With PET-MAD-S 1.6 (machine-learned potential), we obtain for Ga₂Sc₂YN₅ [R3̄m] a lowest zone-center optical phonon frequency (negative if imaginary) of 80.28 cm-1.
Calculations on gahnite (Al₂ZnO₄) with DFT-LDA yield a lowest zone-center optical phonon frequency (negative if imaginary) of 194.3 cm-1.
Calculations on hexagonal WC [P-6m2] with SevenNet-0 (machine-learned potential) yield a lowest zone-center optical phonon frequency (negative if imaginary) of 402.2 cm-1.
Calculations on Al2AsP [P-4m2] with PET-OMat-S+D3(BJ) (machine-learned potential) yield a lowest zone-center optical phonon frequency (negative if imaginary) of 110.5 cm-1.